Relaxed structures from a DFT study of Hf on Si's site next to Si on N's site in Si3N4 (P63/m); on the N site with 3 Si at a mean 1.74 Å

They can include metastable forms, forms that only their symmetry keeps from distorting, and reference structures, such as a clean host or a free molecule. Many lattices were held, and may come from another functional. Learned potentials proposed many of the starting structures, and made any amorphous part.

A supercell with the defect (1 Hf, 95 N and 72 Si atoms, net moment 1 μB), relaxed in HSE06:
168
Lattice="0 -13.173 0 11.4082 -6.5865 0 -3.8027 6.5865 11.6245" pbc="T T T"
Si 9.095 -8.24 0.491
N 8.613 -15.316 0.725
Si 5.379 -14.681 0.716
Si 10.022 -14.311 0.726
N 5.165 -12.965 0.725
N 8.977 -11.231 0.721
Si 7.365 -10.596 0.72
N 7.534 -8.893 0.717
N 4.8 -8.742 0.725
Si 1.612 -8.092 0.742
Si 6.228 -7.769 0.729
N 1.455 -6.374 0.747
N 5.13 -4.659 0.747
Si 3.574 -3.906 0.738
N 1.002 -2.189 0.695
N 3.79 -2.194 0.724
Si 2.417 -1.147 0.717
N 1.384 -11.154 0.753
Si -0.199 -10.417 0.756
N 0.018 -8.717 0.751
Si 10.669 -6.708 1.296
N 10.042 -8.465 2.096
Si 7.819 -15.827 2.173
N 6.221 -15.143 2.159
N 2.405 -13.371 2.174
N 10 -13.374 2.187
Si 5.155 -12.028 2.178
Si 9.804 -11.667 2.177
Si 2.203 -11.638 2.196
N 3.797 -10.967 2.19
N 6.582 -11.048 2.188
Si 4.013 -9.255 2.187
N 2.437 -8.543 2.199
N 6.233 -6.801 2.169
Si 1.382 -5.424 2.186
Si 6.013 -5.074 2.182
N -0.017 -4.394 2.173
N 2.759 -4.379 2.191
N 7.603 -4.382 2.205
Si 0.23 -2.704 2.164
N 10.365 -17.355 2.259
Si 9.049 -5.347 2.312
N 8.621 -15.324 3.63
Si 5.389 -14.696 3.609
Si 10.03 -14.31 3.644
N 5.191 -12.976 3.62
N 8.989 -11.183 3.626
Si 7.393 -10.504 3.625
N 4.834 -8.764 3.634
N 7.614 -8.785 3.603
Si 9.18 -8.076 3.631
Si 6.234 -7.742 3.631
N 1.424 -6.357 3.636
N 5.171 -4.634 3.632
Si 3.59 -3.91 3.638
N 1.006 -2.163 3.613
N 3.797 -2.196 3.627
Si 2.424 -1.148 3.626
N 1.371 -11.189 3.653
Si -0.188 -10.423 3.695
N 0.028 -8.721 3.701
Si 1.616 -8.075 3.651
N 9.014 -6.357 3.731
N 6.229 -1.983 5.044
Si 5.186 -12.022 5.065
Si 2.212 -11.651 5.098
N 3.806 -10.98 5.087
N 6.589 -10.997 5.076
Si 4.026 -9.265 5.092
N 2.451 -8.541 5.095
N -1.417 -6.774 5.092
N 6.204 -6.799 5.083
Si 1.38 -5.421 5.089
Si -1.592 -5.052 5.088
Si 6.017 -5.073 5.086
N 0.001 -4.381 5.08
N 2.781 -4.404 5.087
N 7.607 -4.385 5.106
Si 0.209 -2.668 5.079
Si 7.819 -2.668 5.073
N -1.378 -1.97 5.069
N 2.387 -0.206 5.082
N -1.014 2.206 5.124
Si 8.997 -5.41 5.16
N 8.64 -15.351 6.52
N 5.23 -12.983 6.491
N 8.981 -11.193 6.538
Si 7.389 -10.503 6.542
N 4.831 -8.779 6.546
N 7.61 -8.788 6.522
Si 1.603 -8.105 6.544
Si 9.201 -8.117 6.539
Si 6.228 -7.752 6.538
Si -1.374 -7.733 6.539
N 1.398 -6.382 6.53
N 5.171 -4.64 6.533
Si 3.594 -3.92 6.538
N 1.016 -2.17 6.533
N 3.802 -2.203 6.524
Si 5.398 -1.537 6.49
Si 2.427 -1.159 6.533
N 1.38 -11.205 6.555
Si -0.202 -10.486 6.57
N 0.01 -8.773 6.562
N 9.036 -6.391 6.577
N 6.234 -2.088 7.891
Si 5.203 -12.062 7.963
N 3.815 -11.008 8.006
N 6.586 -11.004 7.994
Si 4.022 -9.285 8.001
N 2.434 -8.566 7.995
N -1.419 -6.784 7.991
N 6.205 -6.807 7.984
Si 1.361 -5.435 7.979
Si -1.598 -5.056 7.995
Si 6.016 -5.087 7.982
N -0.004 -4.382 7.987
N 2.774 -4.436 7.977
N 7.617 -4.425 8.002
Si 0.216 -2.669 7.993
Si 7.836 -2.714 7.956
N -1.372 -1.982 7.991
N 2.402 -0.22 7.992
Si -2.407 1.136 8.023
Si 2.217 1.506 8.004
N -1.028 2.186 8.007
Si 5.401 -1.66 9.333
N 5.266 0.039 9.284
N 4.814 -8.761 9.448
N 7.607 -8.774 9.425
Si 1.582 -8.099 9.436
Si -1.391 -7.735 9.439
Si 6.22 -7.748 9.442
N 1.364 -6.382 9.424
N 5.161 -4.676 9.428
N -2.43 -4.606 9.444
Si 3.579 -3.974 9.435
N 3.785 -2.264 9.417
Si -2.21 -1.538 9.446
Si 2.453 -1.175 9.437
N 1.339 1.936 9.443
N -2.781 4.396 9.417
Si 7.386 -10.489 9.462
N -0.008 -8.777 9.451
N 1.019 -2.157 9.456
N -2.353 0.185 9.461
Si -0.223 2.683 9.452
N 6.183 -2.283 10.749
Si 7.831 -2.758 10.846
N 3.684 -10.898 10.943
N 6.639 -10.917 10.939
Si 3.988 -9.231 10.902
N 2.415 -8.49 10.891
N -1.437 -6.782 10.897
N 6.195 -6.798 10.892
Si 1.343 -5.451 10.884
Si 6.021 -5.075 10.882
Si -1.615 -5.048 10.907
N 2.772 -4.482 10.884
N 7.636 -4.459 10.901
N -0.014 -4.387 10.897
Si 0.203 -2.674 10.899
N -1.379 -1.975 10.906
N 2.52 -0.195 10.907
Si -2.388 1.121 10.909
Si 2.168 1.543 10.905
N -1.025 2.188 10.906
Hf 5.137 0.857 11.123
